Calculated properties

According to r2SCAN, a sheet of ZrSnSe3Te (remark: doubtful) has a vacuum work function of 5.6 eV. At the RPBE level, an isolated sheet of SnNbS4 (+1.5% in-plane uniaxial strain perpendicular to the shortest lattice vector) shows a vacuum work function of 5.6 eV. According to r2SCAN+rVV10, an isolated sheet of Sn2ZrHfTe8 has a vacuum work function of 5.2 eV. According to SCAN, a sheet of SnZrTaSe6 has a vacuum work function of 5.6 eV. At the PBEsol level, an isolated sheet of SnCuO2 (strained +0.8% along both in-plane axes) shows a vacuum work function of 5.1 eV. According to LDA, an isolated sheet of MoWNb2S6Se2 (strained +0.75% along both in-plane axes) has a vacuum work function of 6.1 eV. According to LDA, a sheet of TiMoSe4 (on the lattice of WMoSe4) has a vacuum work function of 5.7 eV. According to HSE06, an isolated sheet of Pt2OTe (remark: doubtful: this k-mesh is coarse for a metal) has a vacuum work function of 4.9 eV. According to PBE, a sheet of Hf3VSe8 (remark: doubtful) has a vacuum work function of 5.4 eV. According to LDA, an isolated sheet of Zr4SSeTe6 has a vacuum work function of 5.1 eV. At the PBE level, an isolated sheet of Hf4SeS3Te4 (strained +2% along both in-plane axes) (remark: doubtful) shows a vacuum work function of 4.6 eV. At the HSE06 level, an isolated sheet of tungsten(IV) telluride (remark: doubtful: this k-mesh is coarse for a metal) shows a vacuum work function of 4.6 eV. According to PBE, an isolated sheet of Hf3Se5Te (strained -2.4% along both in-plane axes) has a vacuum work function of 4.9 eV. According to PW91, an isolated sheet of RuIrCl6 has a vacuum work function of 5.7 eV. At the PBEsol level, a sheet of HfSnSe4 shows a vacuum work function of 5.8 eV. According to PBE, an isolated sheet of Ti2SSe3 (+1.5% in-plane uniaxial strain perpendicular to the shortest lattice vector) has a vacuum work function of 5.3 eV. According to PW91, a sheet of TaTe2 has a vacuum work function of 5.0 eV. According to r2SCAN, an isolated sheet of W3NbS8 has a vacuum work function of 5.9 eV. According to PBEsol, an isolated sheet of ReMoNb2SeS7 (remark: doubtful) has a vacuum work function of 5.4 eV. According to SCAN, a sheet of NbSe2 (+2% uniaxial strain along a shortest lattice vector, other dimensions held) has a vacuum work function of 5.7 eV. According to PBE, an isolated sheet of Sn2VS6 has a vacuum work function of 6.0 eV. At the PBE level, an isolated sheet of VHf2Se6 shows a vacuum work function of 5.5 eV. According to r2SCAN+D3(BJ), an isolated sheet of SnZrTe4 (strained +0.8% along both in-plane axes) has a vacuum work function of 5.5 eV. At the PBEsol level, an isolated sheet of VMn2SbTe5 (strained +1% along both in-plane axes) (remark: doubtful) shows a vacuum work function of 5.0 eV. According to PBE, an isolated sheet of molybdenum(IV) telluride (strained +3% along both in-plane axes) has a vacuum work function of 4.6 eV. At the PBE level, an isolated sheet of Fe2PCl (uniaxial Δa/a0 = +0.5%, with a the shortest lattice vector) (remark: doubtful: the cells may differ in a second way, such as a distortion that only some of them made, so their differences needn't come from the stated change) shows a vacuum work function of 5.5 eV. According to PBEsol, an isolated sheet of chromium germanium tritelluride (strained -2.4% along both in-plane axes) has a vacuum work function of 4.5 eV. According to PBE, an isolated sheet of Sn2SSe2Te (remark: doubtful) has a vacuum work function of 5.1 eV. At the PBE level, an isolated sheet of SnZrS2Se2 (strained -3% along both in-plane axes) (remark: doubtful) shows a vacuum work function of 5.7 eV. At the HSE03 level, an isolated sheet of manganese monotelluride (keeping the CuTe lattice) (remark: doubtful: this k-mesh is coarse for a metal) shows a vacuum work function of 4.3 eV. According to PBE, an isolated sheet of GaAgSSe (remark: doubtful) has a vacuum work function of 5.3 eV. According to PBE, a sheet of Bi3O4 has a vacuum work function of 4.5 eV.